With r²SCAN-L, we obtain for Mo3Ru5 (P-6m2) a calculated energy gap of 0.00 eV.
Calculations on CsNaOsO4 (I-4) (on the lattice of RbNaOsO4) with WC yield a calculated energy gap of 1.14 eV.
With hybrid DFT (HSE06), we obtain for Mg4LiAg2 (R-3m) (on the lattice of Mg4PdAg2) a calculated energy gap of 0.00 eV.
With MGGAC, we obtain for RbAuS (Cmcm) (on the lattice of CsAuS) a calculated energy gap of 2.61 eV.
Calculations on SnAuAgIn (P42/mmc) with DFT (r2SCAN) yield a calculated energy gap of 0.00 eV.
With DFT-PBEsol, we obtain for Al3AsTe2 (C2/m) a calculated energy gap of 0.00 eV.
Calculations on Mg4CdS5 (R3m) with PBE0+SOC yield a calculated energy gap of 4.01 eV.
With hybrid DFT (HSE06), we obtain for V6PtIn (Pm-3) a calculated energy gap of 0.00 eV.